G₀W₀@r2SCAN gives hexagonal Cd₂Hg (P6₃/mmc, No. 194) (start: r²SCAN) an inelastic lifetime τ of 2 eV electrons in the G0W0 approximation of 14.4 fs, an electron inelastic mean free path λ at 2 eV in the G0W0 approximation of 22.1 nm, a quasihole lifetime at 2 eV from one-shot GW of 11.6 fs, a G0W0 hole inelastic mean free path at 2 eV of 17.3 nm and an electron inelastic mean free path λ at 5 eV in the G0W0 approximation of 3.8 nm.
G₀W₀@r2SCAN gives trigonal BiTe₂ (P3̄m1, No. 164) an inelastic lifetime τ of 2 eV electrons in the G0W0 approximation of 11.6 fs, an electron inelastic mean free path λ at 2 eV in the G0W0 approximation of 12.1 nm, an electron inelastic mean free path λ at 5 eV in the G0W0 approximation of 2.8 nm, a quasihole lifetime at 2 eV from one-shot GW of 4.2 fs and a G0W0 hole inelastic mean free path at 2 eV of 4.8 nm.
G₀W₀@r2SCAN gives Sc4Mo3 (R-3) (start: r²SCAN) an inelastic lifetime τ of 2 eV electrons in the G0W0 approximation of 3.9 fs, an electron inelastic mean free path λ at 2 eV in the G0W0 approximation of 0.6 nm, a quasihole lifetime at 2 eV from one-shot GW of 4.1 fs, a G0W0 hole inelastic mean free path at 2 eV of 0.5 nm and an electron inelastic mean free path λ at 5 eV in the G0W0 approximation of 0.2 nm.
G₀W₀@r2SCAN gives Heusler Cu2HfAl (Fm-3m) (start: r²SCAN) an inelastic lifetime τ of 2 eV electrons in the G0W0 approximation of 10.7 fs, an electron inelastic mean free path λ at 2 eV in the G0W0 approximation of 3.8 nm, a quasihole lifetime at 2 eV from one-shot GW of 12.8 fs, a G0W0 hole inelastic mean free path at 2 eV of 7.4 nm and an electron inelastic mean free path λ at 5 eV in the G0W0 approximation of 1.3 nm.
G₀W₀@r2SCAN gives CuZn (P-6m2) an inelastic lifetime τ of 2 eV electrons in the G0W0 approximation of 14.5 fs, an electron inelastic mean free path λ at 2 eV in the G0W0 approximation of 17.9 nm, an electron inelastic mean free path λ at 5 eV in the G0W0 approximation of 5.3 nm, a quasihole lifetime at 2 eV from one-shot GW of 17.6 fs and a G0W0 hole inelastic mean free path at 2 eV of 8.5 nm.
G₀W₀@r2SCAN gives tetragonal AuAg₂Sb (I4/mmm, No. 139) an inelastic lifetime τ of 2 eV electrons in the G0W0 approximation of 12.9 fs, an electron inelastic mean free path λ at 2 eV in the G0W0 approximation of 13.7 nm, an electron inelastic mean free path λ at 5 eV in the G0W0 approximation of 3.1 nm, a quasihole lifetime at 2 eV from one-shot GW of 12.1 fs and a G0W0 hole inelastic mean free path at 2 eV of 10.4 nm.
G₀W₀@r2SCAN gives AgCd3 (P-6m2) an inelastic lifetime τ of 2 eV electrons in the G0W0 approximation of 18.4 fs, an electron inelastic mean free path λ at 2 eV in the G0W0 approximation of 23.7 nm, an electron inelastic mean free path λ at 5 eV in the G0W0 approximation of 4.8 nm, a quasihole lifetime at 2 eV from one-shot GW of 11.8 fs and a G0W0 hole inelastic mean free path at 2 eV of 14.9 nm.
G₀W₀@r2SCAN predicts that Sn3SbAs2 (P-3m1) (start: r²SCAN) has an inelastic lifetime τ of 2 eV electrons in the G0W0 approximation of 13.9 fs, an electron inelastic mean free path λ at 2 eV in the G0W0 approximation of 17.1 nm, a quasihole lifetime at 2 eV from one-shot GW of 7.2 fs, a G0W0 hole inelastic mean free path at 2 eV of 6.6 nm and an electron inelastic mean free path λ at 5 eV in the G0W0 approximation of 3.2 nm.
G₀W₀@r2SCAN predicts that Cd3In4Al (I4/mmm) (start: r²SCAN) has an inelastic lifetime τ of 2 eV electrons in the G0W0 approximation of 13.6 fs, an electron inelastic mean free path λ at 2 eV in the G0W0 approximation of 18.3 nm, a quasihole lifetime at 2 eV from one-shot GW of 10.4 fs, a G0W0 hole inelastic mean free path at 2 eV of 14.5 nm and an electron inelastic mean free path λ at 5 eV in the G0W0 approximation of 3.5 nm.
G₀W₀@r2SCAN gives L12 Al₃Ti an inelastic lifetime τ of 2 eV electrons in the G0W0 approximation of 4.0 fs, an electron inelastic mean free path λ at 2 eV in the G0W0 approximation of 2.3 nm, an electron inelastic mean free path λ at 5 eV in the G0W0 approximation of 1.0 nm, a quasihole lifetime at 2 eV from one-shot GW of 7.3 fs and a G0W0 hole inelastic mean free path at 2 eV of 4.8 nm.
G₀W₀@r2SCAN gives trigonal Re₃WC₂ (P3m1, No. 156) an inelastic lifetime τ of 2 eV electrons in the G0W0 approximation of 15.9 fs, an electron inelastic mean free path λ at 2 eV in the G0W0 approximation of 7.2 nm, an electron inelastic mean free path λ at 5 eV in the G0W0 approximation of 0.9 nm, a quasihole lifetime at 2 eV from one-shot GW of 10.0 fs and a G0W0 hole inelastic mean free path at 2 eV of 2.8 nm.
G₀W₀@r2SCAN predicts that orthorhombic LiGe (Cmcm, No. 63) has an inelastic lifetime τ of 2 eV electrons in the G0W0 approximation of 13.6 fs, an electron inelastic mean free path λ at 2 eV in the G0W0 approximation of 11.4 nm, an electron inelastic mean free path λ at 5 eV in the G0W0 approximation of 1.6 nm, a quasihole lifetime at 2 eV from one-shot GW of 5.7 fs and a G0W0 hole inelastic mean free path at 2 eV of 4.3 nm.
G₀W₀@r2SCAN predicts that cubic TaTi₃N₄ (Pm3̄m, No. 221) has an inelastic lifetime τ of 2 eV electrons in the G0W0 approximation of 3.2 fs, an electron inelastic mean free path λ at 2 eV in the G0W0 approximation of 0.8 nm, an electron inelastic mean free path λ at 5 eV in the G0W0 approximation of 0.4 nm, a quasihole lifetime at 2 eV from one-shot GW of 5.3 fs and a G0W0 hole inelastic mean free path at 2 eV of 4.6 nm.
G₀W₀@r2SCAN gives tetragonal BeThB₃ (P4/mbm, No. 127) (start: r²SCAN) an inelastic lifetime τ of 2 eV electrons in the G0W0 approximation of 10.7 fs, an electron inelastic mean free path λ at 2 eV in the G0W0 approximation of 3.4 nm, a quasihole lifetime at 2 eV from one-shot GW of 5.9 fs, a G0W0 hole inelastic mean free path at 2 eV of 2.1 nm and an electron inelastic mean free path λ at 5 eV in the G0W0 approximation of 0.6 nm.
G₀W₀@r2SCAN predicts that orthorhombic Ni₃Zr₅Hf (Fmmm, No. 69) (start: r²SCAN) has an inelastic lifetime τ of 2 eV electrons in the G0W0 approximation of 3.9 fs, an electron inelastic mean free path λ at 2 eV in the G0W0 approximation of 1.1 nm, a quasihole lifetime at 2 eV from one-shot GW of 5.1 fs, a G0W0 hole inelastic mean free path at 2 eV of 0.9 nm and an electron inelastic mean free path λ at 5 eV in the G0W0 approximation of 0.3 nm.
G₀W₀@r2SCAN predicts that tetragonal Al₂ZnGe (P4/mmm, No. 123) has an inelastic lifetime τ of 2 eV electrons in the G0W0 approximation of 12.8 fs, an electron inelastic mean free path λ at 2 eV in the G0W0 approximation of 20.1 nm, an electron inelastic mean free path λ at 5 eV in the G0W0 approximation of 4.1 nm, a quasihole lifetime at 2 eV from one-shot GW of 11.5 fs and a G0W0 hole inelastic mean free path at 2 eV of 16.3 nm.